DFT results

MgAl2GeO6 [C2/c], (100) surface, 7.9 Å film by HISS -> conduction band minimum below the vacuum level 3.38 eV
Ba<sub>2</sub>BiCa<sub>2</sub>SSb [I4mm], (100)-oriented surface, film 5.2 angstroms in thickness by r2SCAN meta-GGA -> conduction band minimum below the vacuum level 1.63 eV
Ga<sub>3</sub>NPSb [P3m1], (11-20)-oriented surface, film 3.7 angstroms in thickness by v2-sregTM -> conduction band minimum below the vacuum level 3.54 eV
Ag<sub>2</sub>Cl<sub>3</sub>Rb [Immm], (100)-oriented surface, film 8.5 angstroms in thickness by GGA-PBEsol -> conduction band minimum below the vacuum level 3.53 eV
Al<sub>3</sub>B<sub>5</sub>N<sub>5</sub>P<sub>3</sub> [Cm], 2D form, 1-layer slab by HSE06+D3(BJ) (remark: doubtful) -> conduction band minimum below the vacuum level 3.68 eV
Li2PdI6, K substituting for Li in a sheet, 1 in 8 by GGA-PBEsol -> conduction band minimum below the vacuum level 5.30 eV
MgO<sub>5</sub>TiZr [C2/m], (100)-oriented surface, film 10.0 angstroms in thickness by GGA-PBEsol -> conduction band minimum below the vacuum level 4.53 eV
AgBr<sub>2</sub>I [C2/m], (100)-oriented surface, film 7.4 angstroms in thickness by rMGGAC -> conduction band minimum below the vacuum level 4.68 eV